Calculated properties

| Compound | Method | Remark | Result |
|---|---|---|---|
| P63/mmc WSe2(0001) on I-42d CdSnP2(101) | r²SCAN+rVV10 with HSE06 band edges | - | ΔE_v (WSe2 relative to CdSnP2) -0.307 eV; ΔE_c (WSe2 relative to CdSnP2) -0.0909 eV |
| Ni2Si(001) on GaSb(110) | r²SCAN+rVV10 | this method failed a lab check: work of separation | work of separation 1.94 J/m2 |